Calculated properties

With PBEsol, we obtain for orthorhombic HfTaZr2Si4 (Pmmm) an average volume per atom of 16.9 Å^3/atom.